First-principles data

With r2SCAN + SOC, we obtain for electrons in La2S3 in Pnma a Seebeck coefficient at 900 K and a carrier concentration of 1e+18 cm⁻³ of -544 uV/K, a Seebeck coefficient at 900 K and a carrier concentration of 1e+19 cm⁻³ of -348 uV/K and a Seebeck coefficient at 900 K and a carrier concentration of 1e+20 cm⁻³ of -163 uV/K.
Calculations on n-type carriers in MgBe2Se3 in Cc with HSE06 + SOC yield a Seebeck coefficient at 900 K and a carrier concentration of 1e+18 cm⁻³ of -558 uV/K, a Seebeck coefficient at 900 K and a carrier concentration of 1e+19 cm⁻³ of -363 uV/K, a Seebeck coefficient at 900 K and a carrier concentration of 1e+20 cm⁻³ of -196 uV/K and a Seebeck coefficient at 900 K and a carrier concentration of 1e+21 cm⁻³ of -71 uV/K.
With HSE06 + SOC, we obtain for n-type carriers in Bi2MgSe4 in R-3m a Seebeck coefficient at 900 K and a carrier concentration of 1e+18 cm⁻³ of -259 uV/K, a Seebeck coefficient at 900 K and a carrier concentration of 1e+19 cm⁻³ of -259 uV/K and a Seebeck coefficient at 900 K and a carrier concentration of 1e+20 cm⁻³ of -112 uV/K.
Calculations on electrons in CuScTe2 in C2/m with HSE06 + SOC yield a Seebeck coefficient at 900 K and a carrier concentration of 1e+18 cm⁻³ of 67 uV/K, a Seebeck coefficient at 900 K and a carrier concentration of 1e+19 cm⁻³ of -250 uV/K, a Seebeck coefficient at 900 K and a carrier concentration of 1e+20 cm⁻³ of -325 uV/K and a Seebeck coefficient at 900 K and a carrier concentration of 1e+21 cm⁻³ of -151 uV/K.
With HSE06 + SOC, we obtain for n-type carriers in Ag2MgSiS4 in I-42m a Seebeck coefficient at 900 K and a carrier concentration of 1e+18 cm⁻³ of -464 uV/K, a Seebeck coefficient at 900 K and a carrier concentration of 1e+19 cm⁻³ of -270 uV/K and a Seebeck coefficient at 900 K and a carrier concentration of 1e+20 cm⁻³ of -106 uV/K.
Calculations on n-type carriers in BaBi2O4 in R-3m with HSE06 + SOC yield a Seebeck coefficient at 900 K and a carrier concentration of 1e+18 cm⁻³ of -806 uV/K, a Seebeck coefficient at 900 K and a carrier concentration of 1e+19 cm⁻³ of -608 uV/K, a Seebeck coefficient at 900 K and a carrier concentration of 1e+20 cm⁻³ of -409 uV/K and a Seebeck coefficient at 900 K and a carrier concentration of 1e+21 cm⁻³ of -209 uV/K.
With HSE, we obtain for electrons in Sm2O2Se in P-3m1 a Seebeck coefficient at 900 K and a carrier concentration of 1e+18 cm⁻³ of -635 uV/K, a Seebeck coefficient at 900 K and a carrier concentration of 1e+19 cm⁻³ of -437 uV/K, a Seebeck coefficient at 900 K and a carrier concentration of 1e+20 cm⁻³ of -245 uV/K and a Seebeck coefficient at 900 K and a carrier concentration of 1e+21 cm⁻³ of -97 uV/K.
With HSE06 + SOC, we obtain for electrons in KAlAs2O7 in P-1 a Seebeck coefficient at 900 K and a carrier concentration of 1e+18 cm⁻³ of -546 uV/K, a Seebeck coefficient at 900 K and a carrier concentration of 1e+19 cm⁻³ of -349 uV/K and a Seebeck coefficient at 900 K and a carrier concentration of 1e+20 cm⁻³ of -166 uV/K.
With HSE06 + SOC, we obtain for hole-type charge carriers in WO3 in Im-3 a Seebeck coefficient at 900 K and a carrier concentration of 1e+18 cm⁻³ of 902 uV/K, a Seebeck coefficient at 900 K and a carrier concentration of 1e+19 cm⁻³ of 704 uV/K, a Seebeck coefficient at 900 K and a carrier concentration of 1e+20 cm⁻³ of 505 uV/K and a Seebeck coefficient at 900 K and a carrier concentration of 1e+21 cm⁻³ of 306 uV/K.
Calculations on electrons in Ge2P2S6 in Pc with r2SCAN + SOC yield a Seebeck coefficient at 900 K and a carrier concentration of 1e+18 cm⁻³ of -671 uV/K, a Seebeck coefficient at 900 K and a carrier concentration of 1e+19 cm⁻³ of -473 uV/K, a Seebeck coefficient at 900 K and a carrier concentration of 1e+20 cm⁻³ of -277 uV/K and a Seebeck coefficient at 900 K and a carrier concentration of 1e+21 cm⁻³ of -101 uV/K.
With r2SCAN + SOC, we obtain for n-type carriers in InBi in P4/nmm (remark: The undoped crystal's own electrons and holes change the coefficient by 10 μV/K or more up to 10²⁰ per cm³ at 300 K, up to 10²¹ at 600 K and up to 10²¹ at 900 K, and the second set's often at heavier doping and lower temperature too. Those values, of which some even have their sign reversed, hang on the overlap, and on giving electrons and holes the same relaxation time. r2SCAN can close a real gap. HSE06 gives these bands no gap) a Seebeck coefficient at 900 K and a carrier concentration of 1e+18 cm⁻³ of 37 uV/K, a Seebeck coefficient at 900 K and a carrier concentration of 1e+19 cm⁻³ of 36 uV/K, a Seebeck coefficient at 900 K and a carrier concentration of 1e+20 cm⁻³ of 26 uV/K and a Seebeck coefficient at 900 K and a carrier concentration of 1e+21 cm⁻³ of -63 uV/K.
Calculations on hole-type charge carriers in Ca2HfZrO6 in P21/c with HSE06 + SOC yield a Seebeck coefficient at 900 K and a carrier concentration of 1e+18 cm⁻³ of 854 uV/K, a Seebeck coefficient at 900 K and a carrier concentration of 1e+19 cm⁻³ of 656 uV/K, a Seebeck coefficient at 900 K and a carrier concentration of 1e+20 cm⁻³ of 459 uV/K and a Seebeck coefficient at 900 K and a carrier concentration of 1e+21 cm⁻³ of 271 uV/K.